Computed values

1. ordered Hf₀.₅Zr₀.₅N (space group P3̄m1), neutral missing nitrogen atom (v_N) (next to 3 Hf and 3 Zr), 32-atom simulation cell: LAK density of states within about 0.4 eV of the Fermi level 0.290 states/eV per atom
2. Ga1 In1 N3 Sc1 (space group P3m1): RPBE (remark: doubtful: it includes the strain energy of another functional's geometry) energy of formation -0.47 eV/atom
3. CrO2, (001) film, about 7 Å thick: r²SCAN ionization energy 6.41 eV
4. ordered NaMnAs₀.₅Sb₀.₅ (space group P4mm): PBEsol (remark: not the ground state) lattice constant a 3.914 Å, lattice constant c 7.553 Å
5. Ga1 O3 Sc1 (space group R3̄): MACE-MPA-0+D3(BJ) (machine-learned potential) volume 10.8 Å³/atom
6. chalcopyrite AgGaS₂(1 1 0) surface, d_slab = 7.9 Å: PBE+rVV10L (remark: doubtful: it includes the strain energy of another functional's geometry) surface energy 0.46 J/m2
7. As1 In3 P2 (space group Pmm2), neutral interstitial arsenic (Asᵢ), 24-atom simulation cell: HSE06 (remark: doubtful: the run may have ended in a false, metastable or unconverged electronic or spin state) computed gap between filled and empty levels 0.000 eV, net spin moment of the cell 0.000 μB, largest spin moment on one atom 0.000 μB
8. ordered Hg₀.₄Zn₀.₆S₀.₈Se₀.₂ (space group R3m): PBEsol+D3 (remark: doubtful: it includes the strain energy of another functional's geometry) energy of formation -0.52 eV/atom
9. ordered Sr₀.₅Ca₀.₅H₂, (010) thin film, approximately 14 Å thick, indexed in the ordered unit cell, with Br on the outermost H sites: SCAN electron affinity 2.52 eV
10. Fe6 Ge4 Li1(0001) surface (space group R3̄m), d_slab = 12.8 Å: PBEsol density of states within about 0.2 eV of the Fermi level 0.800 states/eV per atom, largest spin moment on one atom 2.010 μB
11. Pd1 Pt1 Te4(0 1 0) surface (space group C2/m), d_slab = 4.0 Å: LDA (remark: doubtful: it includes the strain energy of another functional's geometry) surface energy 0.82 J/m2
12. ordered GaP₀.₈As₀.₂(112̄0) surface (space group R3m), d_slab = 7.9 Å: r²SCAN ionization energy 5.53 eV
13. B2 Fe1 Ni1(0 1 0) surface (space group P2₁/m), d_slab = 6.0 Å: rev-vdW-DF2 (remark: doubtful) density of states within about 0.2 eV of the Fermi level 0.480 states/eV per atom
14. ordered WSe₀.₅Te₁.₅ (space group P3m1), iodine on the tellurium site (I_Te) (site 3 of 3), 1/12 substitution: r²SCAN (remark: doubtful: it includes the strain energy of another functional's geometry) substitution energy 1.20 eV
15. As2 Ba1 Cu2 (space group I4/mmm): r²SCAN density of states within about 0.4 eV of the Fermi level 0.447 states/eV per atom
16. chalcopyrite CdSiAs₂, zinc on the cadmium site (Zn_Cd), 1/8 substitution: r²SCAN lattice constant a 5.882 Å, lattice constant c 10.94 Å, mean distance from the doped site to its 4 nearest neighbours 2.522 Å, change in volume per atom -1.278 %
17. SnSiO4 (space group I-4): LDA volume 15.9 Å³/atom
18. Mo2 W1(1 0 0) surface (space group Fmmm), d_slab = 4.7 Å: r²SCAN density of states within about 0.2 eV of the Fermi level 1.301 states/eV per atom
19. Ir2 Mg1 O4 (space group Fd3̄m): PBEsol lattice constant a 8.659 Å
20. Ge2 N4 Si1 (space group Fd3̄m), indium on the silicon site (In_Si), 1/8 substitution: PBEsol computed widest gap near the Fermi level 1.861 eV, computed gap between filled and empty levels 0.000 eV
21. Pt1 Te1 (space group R3̄m), neutral missing tellurium atom (v_Te), Pt-rich case, periodic cell with 28 atoms: PBEsol (remark: doubtful: it includes the strain energy of another functional's geometry) defect formation energy 1.89 eV
22. Hf1 Sb2 Sr1 (space group R3̄m), germanium on the antimony site (Ge_Sb), 1/14 substitution: LDA density of states within about 0.4 eV of the Fermi level 0.266 states/eV per atom
23. Sb2 Se1 Te2, arsenic on the tellurium site (As_Te) (6-fold site) in a sheet, 7.14% As doping: r²SCAN (remark: doubtful) work function 5.48 eV
24. ordered Hf₀.₅Ti₀.₅SiO₄ (space group I4̄m2): vdW-DF-cx computed widest gap near the Fermi level 2.453 eV, computed gap between filled and empty levels 2.453 eV
25. Pb3 Se2 Te1(1 0 0) surface (space group Immm), d_slab = 4.5 Å: PW91 electron affinity 3.32 eV
26. ordered GaAs₀.₂₅Sb₀.₇₅ (space group R3m), neutral missing arsenic atom (v_As), 32-atom simulation cell: PBEsol mean outward shift of the defect site's first shell of neighbours -0.325 Å, largest shift of a host atom 1.152 Å
27. ordered Ge₀.₇₅Si₀.₂₅ (space group P4̄m2), gallium on the silicon site (Ga_Si), 1/16 substitution: PET-OMat-S (machine-learned potential) substitution energy 0.06 eV
28. C1 Nb2 O2 Se1 (space group P2₁), neutral missing niobium atom (v_Nb) (next to 2 C and 2 O), pure-element reservoirs, 24-atom supercell: PET-OMAD-S (machine-learned potential) (remark: doubtful: it relaxed to a cell whose proportions differ from the given one's by over 8%) defect formation energy 3.27 eV
29. S2 Sn1 Ta1 (space group P6₃/mmc), neutral carbon interstitial (Cᵢ), 32-atom simulation cell: PBE largest shift of a host atom 1.252 Å
30. Nb3CN2 (space group R32): PBE density of states within about 0.4 eV of the Fermi level 0.392 states/eV per atom
31. Te2 W1, neutral tungsten-on-tellurium antisite defect (W_Te) in a sheet, 36-atom simulation cell: HSE06 computed widest gap near the Fermi level 0.548 eV, net spin moment of the cell 2 μB, largest spin moment on one atom 1.110 μB
32. ordered NbW₀.₅Mo₀.₅(0 1 0) surface (space group Cmmm), d_slab = 6.8 Å: PBEsol density of states within about 0.2 eV of the Fermi level 1.071 states/eV per atom